Simulation summary

Task: estimate the DFT-r2SCAN result for SrCuSi2 (space group Cmcm).
Answer: volume 19.2 Å³ per atom

Q: What does HSEsol give for B2 RhAl?
A: The calculated band gap is 0.00 eV.

Task: estimate the DFT-HSE06 result for IrPtAl2 (space group Fm-3m) ((1+1) SL).
Answer: calculated band gap 0.00 eV

Task: estimate the PBEsol+DMFT result for La2Ni2SnSiN2 (space group P21/m) ((2+2) SL).
Answer: calculated band gap 0.00 eV

Task: estimate the LAK result for In2NbVO8 (space group C2/m) ((2+2) SL).
Answer: hole mass (harmonic mean over directions) 1.762 m_e

Task: estimate the LDA+SOC result for Sc2Ru3Co (space group R-3m).
Answer: magnetic moment 0.05 μB per atom

Q: What does DFT-HSE06 give for CdHgSn2Se2 (space group Pccm) (1 + 1 superlattice) (remark: doubtful)?
A: The density of states within about 0.4 eV of the Fermi level is 0.133 states/eV per atom.

Q: What does PET-OMAD-S (machine-learned potential) give for HfNbCS (space group P-6m2)?
A: The bulk modulus is 181 GPa.